Calculated properties

GaInSb2 in Cm, #8, Cm order by PBEsol → energy relative to the P1 order 6.269 meV/atom